compound  symmetry  method  remark  volume [Å³ per atom]
monoclinic ZrGe2O6  #8  MACE-MPA-0 (machine-learned potential)  doubtful  11